Simulation summary

PBE0-D3(BJ) predicts that gaseous CFCl3 has a C-F bond length (central atom to ligand) of 1.334 angstrom, a C-Cl bond length (central atom to ligand) of 1.760 angstrom, a partial charge on the central C from IAO population analysis of 0.30 e and a central-atom C charge from Bader charge analysis of 1.03 e. ωB97X-D3(BJ) predicts that gaseous CFBrI2⁺ (doublet, rearranged, cation of: bromofluorodiiodomethane) has a C–F separation of 1.319 angstrom, a C–Br separation of 1.875 angstrom and a minimum interatomic separation between C and I of 2.145 angstrom. ωB97X-D3(BJ) gives gaseous CH2FO⁻ (singlet, anion of: fluoromethoxy radical) a C–F separation of 1.613 angstrom, a C–H bond length of 1.118 angstrom and a C–O separation of 1.261 angstrom. ωB97X-D3(BJ) predicts that gaseous CFBr⁺ (doublet, cation of: bromofluoromethylene) has a C–F separation of 1.229 angstrom, a C–Br separation of 1.751 angstrom and a ∠Br–C–F of 130 deg. ωB97X-D3(BJ) gives gaseous CF2ClBr⁻ (doublet, anion of: bromochlorodifluoromethane) a C(center)–F(ligand) distance of 1.345 angstrom, a C–Cl separation of 1.808 angstrom, a C–Br separation of 2.644 angstrom, a ∠Br–C–Cl of 120 deg, a θ_min(Br–C–F) of 106 deg and a widest angle at carbon between C–Br and C–F bonds of 107 deg. ωB97X-D3(BJ) gives the complex formed between HF and Si(OCH3)(OSiH3)3 in the gas phase before they react to yield Si(OH)(OSiH3)3 and CH3F (singlet; second reactant: a molecular model of a methoxy group; surface modeled: silica) a C-F internuclear distance for the bond formed in going from reactants to products of 3.60 angstrom and a MBO of the C–F bond that forms in the reaction of 0.00.